Simulation summary

tetragonal Hg₂BeMgS₄ (No. 121)
functional: PET-OMat-S (machine-learned potential)
average volume per atom: 22.2 A^3/atom

orthorhombic Be₃MgSe₃Te (No. 25)
functional: PET-OMAD-S (machine-learned potential)
lowest zone-centre optic mode frequency (negative when imaginary): 66.61 cm-1

B4N2PAs (R3m), +1.6% uniaxial strain along [11-20]
functional: SevenNet-l3i5 (machine-learned potential)
average volume per atom: 8.7 A^3/atom

cubic PtMgSi (No. 216)
functional: DFT (r2SCAN)
DOS near E_F (about ±0.2 eV): 0.424 states/eV per atom
⟨v_F⟩: 9.257 10⁵ m/s